r2SCAN+rVV10 run on HfNi2Si2 [I4/mmm], Nb substituting for Hf, 1 in 5 finished: D(E) averaged from about 0.4 eV below to about 0.4 eV above EF = 0.502 states/eV per atom
PBE run on zinc blende InP, (110) surface, 6.3 Å slab finished: surface energy γ = 0.6 J/m² [lab value: surface energy 0.86 J/m² ((110) face, fracture surface energy)]
PBEsol run on trigonal CoZnOS [P3m1], (11-20) surface, 6.9 Å slab finished: net magnetic moment μ = 0.8 μ_B/atom
Stillinger-Weber (force field) run on tetragonal CdHgSe₂ [P-4m2] finished: K0 = 53 GPa
PBEsol run on orthorhombic VMnB₂ [Amm2], (010) surface, 4.5 Å slab (remark: doubtful) finished: work function φ = 4.5 eV
LDA run on TiVWN3 [Amm2], (010) surface, 8.5 Å film finished: work function φ = 4.1 eV
r2SCAN+D3(BJ)-ATM run on ScAlN2 [P4/mmm], (110) surface, 19.3 Å film finished: computed Eg = 1.4 eV
LDA run on C54 TiSi2 [Fddd], (001) surface, 6.4 Å film finished: surface energy γ = 2.3 J/m²
PBEsol run on orthorhombic CsBaI₃ [Pnma], (100) surface, 9.1 Å slab finished: electron affinity = 2.3 eV
rSCAN run on rhombohedral HfZrCN [R3m] finished: D(E) averaged from about 0.4 eV below to about 0.4 eV above EF = 0.223 states/eV per atom
r²SCAN run on rhombohedral CdZnO₂ [R-3m] finished: lattice constant a = 3.159 Å, c-axis length = 15.70 Å
WC run on trigonal InGaAlP₃ [P3m1], (11-20) surface, 7.9 Å slab finished: computed Eg = 1.3 eV
PBEsol run on hexagonal HfZrN₂ [P-6m2], Nᵢ⁰, 36-atom simulation cell finished: maximum atomic displacement in the host lattice = 0.656 Å
PBEsol run on orthorhombic TiGeO₄ [Pmn2₁] finished: formation enthalpy = -2.5 eV/atom
PBE run on tetragonal GeSi₅N₈ [I-4], V_Si⁰ (site 2 of 2), 28-atom simulation cell finished: net spin magnetization integrated over the cell = 4 Bohr magnetons, maximum spin magnetic moment on a single atom = 0.228 Bohr magnetons
PBEsol run on stishovite (SiO₂), (001) surface, 4.0 Å slab finished: electron affinity = 4.9 eV [lab value: SiO2 (amorphous): electron affinity 0.9 eV (300 K, approximate)]
HSEsol run on hexagonal NaBeAs [P6₃/mmc], (11-20) surface, 7.6 Å slab finished: computed minimum direct band gap = 2.268 eV
PBEsol run on Si₃N₄, (0001) thin film, ≈7 Å thick, N → As substitution at the outermost N sites finished: ionization potential = 5.3 eV
PBE run on beta-Sn [I41/amd], (100) surface, 14.8 Å film finished: mean NN distance = 3.049 Å, height difference between the highest and lowest nuclei in the film = 12.06 Å, minimum interatomic distance = 3.046 Å
EAM (force field) run on CrB-type ZrNi, (010) surface, 15.0 Å slab finished: surface energy γ = 2.0 J/m²
PBE run on InGaSb2 [Pmn21] (remark: doubtful: it includes the strain energy of another functional's geometry) finished: formation enthalpy = -0.1 eV/atom
MACE-MPA-0 (machine-learned potential) run on tetragonal RuCoPtNi [P4mm] finished: formation enthalpy = 0.0 eV/atom
MACE-MPA-0 (machine-learned potential) run on filled skutterudite LaFe₄P₁₂, S_P, 1 of 24 replaced finished: substitution energy = 0.2 eV
PBE+D3 run on monoclinic Na₂BiSbO₄ [C2] (remark: doubtful: it includes the strain energy of another functional's geometry) finished: formation enthalpy = -1.4 eV/atom